| Compound | Symmetry | System | Method | Remark | Surface energy [J/m²] |
|---|---|---|---|---|---|
| PdNiGe2 | Pmn21 | (100) surface, 5.3 Å film | LDA | doubtful: it includes the strain energy of another functional's geometry | 1.63 |
| Y2ScAlN4 | R3m | (11-20) surface, 8.2 Å film | PBE | - | 1.94 |